Simulation summary

Calculations on an O atom (bonded to 1 Ga and 2 Zn; 3.16 Å from the defect) at interstitial H (charge -1; as H on metal; nearest metals Zn at 1.6 Å, Zn at 1.7 Å, Zn at 3.0 Å, Ga at 3.1 Å and Zn at 3.2 Å) in am-InGaZnO₄ with r2SCAN (remark: not checked against measurements; a learned potential made the glass; usually not the lowest form at this charge; without the cell's charged background, about 0.2 eV higher per unit of positive charge; with the core hole its sign may differ) yield an initial-state O 1s binding-energy shift (relative to its element's mean in the defect-free film) of -0.26 eV and an initial-state O 1s binding-energy shift (relative to the same atom without the defect) of -0.22 eV.